amorphous InGaZnO4 generated with a cooling rate of 270 K/ps, O atom (bonded to 2 In, 1 Ga and 1 Zn at 2.03 to 2.17 Å), sample 1, generated by quenching, no defect introduced / HSE06 on r2SCAN geometries (remark: such values missed their lab check; a learned potential made the glass) / C_Q (e²qQ/h) of ¹⁷O -0.94 MHz